Computed values

| crystal | system | method | remark | depth of the incident particle at 675.1 fs [angstrom] |
|---|---|---|---|---|
| Si(100)-(2×1), with one F on each dimer atom | one impact of a neutral 25 eV Xe atom, incident along the normal, on a line that passes 1.31 Å from Si 2.5 Å below the top and 0.63 Å from Si 3.9 Å below the top, slab at 0 K, depths below the host's highest atom, negative above it | r2SCAN molecular dynamics | one trajectory, not a mean | 1.81 |